DFT results

When CO2-III [Cmce] is calculated with HSE06+D3, the magnetic moment is 0.00 μB per atom.

When Mn2FeAg2 [P4/nmm] is calculated with DFT (r2SCAN), the maximum local magnetic moment is 3.78 Bohr magnetons, the saturation magnetization is 0.00 T, the Fermi-level spin polarization magnitude is 0.00 % and the ferromagnetic stabilization energy relative to the lowest competing magnetic order is -70 meV per magnetic atom.

We ran hybrid DFT (HSE06) on Mo2SiSe2S4 [P-3m1] and found that its calculated minimum direct band gap is 1.93 eV.

When Sc2IrO6 [P42/mnm] is calculated with r2SCAN, Reuss's bound at 300 K, the bulk modulus in the Reuss approximation at T = 300 K from the r2SCAN meta-GGA is 187.8 GPa.

When Os4Te3Se2S3 [R3] is calculated with r2SCAN+rVV10, the shear modulus is 115 GPa and the Young's modulus is 282 GPa.

When MnFeNiSi [F-43m] is calculated with DFT (r2SCAN), the formation energy is -0.35 eV/atom.

We ran r2SCAN+D4 on LiSe [P63/mmc] and found that its K0 is 40 GPa.

We ran DFT (r2SCAN) on Ge5Si [Pbam] and found that its magnetic moment is 0.00 μB per atom.

We ran r2SCAN, from the Fermi surface on CoRhAl6 [P-6m2] and found that its mean intraband plasma frequency is 4.01 eV.

We ran r2SCAN+U on CrTiSbO6 [P2/c] and found that its shear modulus is 132 GPa and its Young's modulus is 334 GPa.

When Ag2ZnO2 [P21/c] is calculated with derived from AMSET without the carriers' screening of phonons (r2SCAN's bands fitted to HSE06's, with spin-orbit coupling), and from the phonons' Boltzmann equation (r2SCAN), the dimensionless figure of merit at 900 K, optimised over electron concentration, with the phonon thermal conductivity scaled from 300 K is 0.51.

We ran DFT (r2SCAN) on MoRe3B4 [P-6m2] and found that its average volume per atom is 10.6 Å^3/atom.

When EuGe2-type barium disilicide is calculated with DFT (r2SCAN), the magnetic moment is 0.00 μB per atom.

We ran r2SCAN+U on LuCuO2 [R-3m] and found that its formation energy is -2.66 eV/atom.

We ran perturbation theory (r2SCAN) on CsScSe2 [R-3m] (temperature: 300, bands: hse06, carriers: electrons, doping: 19) and found that its high-frequency dielectric constant ε∞ used in the AMSET calculation is 6.0.

We ran DFT (r2SCAN) on BaAl3 [P63/mmc] and found that its average volume per atom is 27.5 Å^3/atom.